DFT results

combined attack of H<sub>3</sub>PO<sub>4</sub>(aq) and H<sub>3</sub>O⁺(aq) that cleaves the Si–N bond in silicon nitride modeled as the cluster Si(NH<sub>2</sub>)<sub>3</sub>-NH<sub>2</sub>, 3 extra explicit H2O, [preassociated etchant] = 1 M, associative mechanism
functional: ωB97M-V/SMD//B3LYP-D4
remark: this method missed its lab check
electronic energy of the fifth intermediate relative to the separated reactants (adduct): -297.4 kJ/mol